Computed values

orthorhombic AuCuSb (010) (Pmm2, orthorhombic), 6.3 Å film; r²SCAN+SOC; work function Φ 4.75 eV
tetragonal ordered Si1.5Ge0.5C (100) (I-4m2, tetragonal), 9.8 Å film; DFT (PBEsol) (remark: doubtful: the k-mesh, or the interpolation on it, may be too coarse); work function Φ 4.45 eV
carobbiite (KF), (001) surface plane, 5.4 Å film; DFT (PBEsol); VBM depth below vacuum 6.01 eV [observed: KF (Fm-3m): ionisation energy 10.44 eV (photoelectric threshold)]
hexagonal PbBr2 (P63mc, hexagonal), free-standing 2D crystal, 2 layers; DFT (LDA); VBM depth below vacuum 7.19 eV
tetragonal LaSi2NbO8 (100) (I-4m2, tetragonal), 3.4 Å film; DFT (PBEsol); E_surf 0.83 J/m^2
B2 AlIr (Pm-3m, cubic), neutral iridium vacancy (VIr), 32-atom cell, Ir-rich; DFT (PBEsol); formation energy E_f 1.27 eV
orthorhombic PdNiGeSi (Pmc21, orthorhombic); DFT (PBEsol); Debye temperature ΘD from the average sound velocity 421.6 K
InGaSe2 (P-3m1), sheet, 4 layers; PBE+D3(BJ); electron affinity χ 4.73 eV